Calculated properties

We ran r2SCAN on BaPt2Ga3 (Cmcm, no. 63) and found that its average QTAIM atomic volume of Ba is 25.9 Å^3, its average QTAIM atomic volume of Pt is 22.8 Å^3 and its average QTAIM atomic volume of Ga is 16.1 Å^3.